Simulation summary

an α-PbO2-type GeO₂(001) slab (9.6 Å film) was studied in GGA-PBEsol, where its mean NN distance equals 1.797 angstrom, its z_max − z_min of the slab's atomic positions equals 9.190 angstrom and its minimum atomic pair distance r_min equals 1.744 angstrom.
Within GGA-PBEsol, a Sn₂PbSSe₂(101̄0) slab in P3̄m1, No. 164 (7.3 Å film) is found to have a mean NN distance of 2.735 angstrom, a z_max − z_min of the slab's atomic positions of 6.585 angstrom and a minimum atomic pair distance r_min of 2.626 angstrom.
a δ-Ni₃Sb(100) slab (4.2 Å film) was studied in GGA-PBEsol, where its mean NN distance equals 2.495 angstrom, its z_max − z_min of the slab's atomic positions equals 2.487 angstrom and its minimum atomic pair distance r_min equals 2.457 angstrom.
Within GGA-PBEsol, a GaAs(110) slab (14.1 Å film) is found to have a mean NN distance of 2.452 angstrom, a z_max − z_min of the slab's atomic positions of 12.56 angstrom and a minimum atomic pair distance r_min of 2.433 angstrom.
Within r²SCAN, a VTaO₅(010) slab in P2₁/m, No. 11 (3.7 Å film) is found to have a mean NN distance of 1.749 angstrom, a z_max − z_min of the slab's atomic positions of 2.189 angstrom and a minimum atomic pair distance r_min of 1.609 angstrom.
Within GGA-PBE, a Nb₂TaC₃(001) slab in I4/mmm, No. 139 (20.2 Å film) is found to have a mean NN distance of 2.197 angstrom, a z_max − z_min of the slab's atomic positions of 17.99 angstrom and a minimum atomic pair distance r_min of 2.086 angstrom.
an AlGaInAs₃(112̄0) slab in P3m1, No. 156 (4.1 Å film) was studied in GGA-PBEsol, where its mean NN distance equals 2.439 angstrom, its z_max − z_min of the slab's atomic positions equals 2.844 angstrom and its minimum atomic pair distance r_min equals 2.398 angstrom.
Within GGA-PBEsol, an In₃K(110) slab in Fm3̄m, No. 225 (10.7 Å film) is found to have a mean NN distance of 3.147 angstrom, a z_max − z_min of the slab's atomic positions of 11.50 angstrom and a minimum atomic pair distance r_min of 2.971 angstrom.
Within GGA-PBEsol, the (100) surface of ScAlO3 in C2/m (18.5 Å film) is found to have a mean NN distance of 1.829 angstrom, a z_max − z_min of the slab's atomic positions of 16.36 angstrom and a minimum atomic pair distance r_min of 1.755 angstrom.
The (001) surface of LiMgN in Pnma (7.5 Å film) was studied in GGA-PBEsol, where its mean NN distance equals 1.977 angstrom, its z_max − z_min of the slab's atomic positions equals 6.763 angstrom and its minimum atomic pair distance r_min equals 1.828 angstrom.
an ordered Mg₀.₅Cd₀.₂₅Zn₀.₂₅O(112̄0) slab in P3m1, No. 156 (8.2 Å film) was studied in LDA, where its mean NN distance equals 1.932 angstrom, its z_max − z_min of the slab's atomic positions equals 7.192 angstrom and its minimum atomic pair distance r_min equals 1.831 angstrom.
The (100) surface of TiAl2 in Cmmm (5.9 Å film) was studied in GGA-PBE, where its mean NN distance equals 2.761 angstrom, its z_max − z_min of the slab's atomic positions equals 4.116 angstrom and its minimum atomic pair distance r_min equals 2.735 angstrom.